Simulation summary

Task: estimate the HSE06 result for Hg4MgTe5 (R3m) (remark: doubtful: the gap is so narrow that the bands may be inverted).
Answer: reciprocal of the direction-averaged inverse hole effective mass 0.072 m_e

Task: estimate the r²SCAN result for Al3P2As (P3m1) (at 2 GPa) (remark: without LO-TO splitting).
Answer: highest Γ-point phonon frequency 456 1/cm

Q: What does HSE06 give for Al4As2PSb (R3m) (+1% axial strain in the [0001] direction)?
A: The calculated direct gap Eg,dir is 1.347 eV.

Q: What does PET-OMat-S (machine-learned potential) give for Au4CuSi (P4/mmm) (remark: without LO-TO splitting)?
A: The highest Γ-point phonon frequency is 230 1/cm.